First-principles data

PET-MAD-S 1.6 (machine-learned potential) run on GePbCSn (Pmm2) (remark: doubtful: it relaxed to a cell whose proportions differ from the given one's by over 8%) finished: volume = 23.4 A^3/atom
EAM (force field) run on AlNiAg (R3m) (remark: doubtful: it relaxed to a cell whose proportions differ from the given one's by over 8%) finished: C44 = 28.91 GPa, Poisson's ratio (Voigt–Reuss–Hill average) = 0.362, longitudinal wave velocity of the polycrystalline aggregate = 4.714 km/s, transverse wave speed cT in a polycrystalline solid = 2.191 km/s, θD^el = 297.3 K